* AlN(0001) with 75% NH<sub>2</sub> and 25% NH<sub>3</sub> on the top-layer Al sites, Al atom (bonded to 3 C, and to N of the surface) of intact adsorbed AlEt3, adsorbate coverage of 1.00 per nm²: PBEsol ΔSCF on r2SCAN+rVV10 geometries (remark: its lab check passed, but had no case like this; the slab has an unscreened polarization field; the slab's own field lowers the top's lines by roughly 0.55 eV against the substrate's) XPS chemical shift of Al 2p3/2 from the substrate component -1.22 eV
* pristine am-Al<sub>2</sub>O<sub>3</sub> surface, surface Al atom (bonded to 4 O, and to O of the adsorbate; 1.1 Å below the adsorbate-free surface's top heavy atom) beside intact adsorbed acetic acid, adsorbate coverage of 0.90 per nm²: PBEsol ΔSCF on r2SCAN+rVV10 geometries (remark: one small patch, and a learned potential made the glass; at best metastable, as a reacted form is lower) XPS chemical shift of Al 2p3/2 from the substrate component 0.37 eV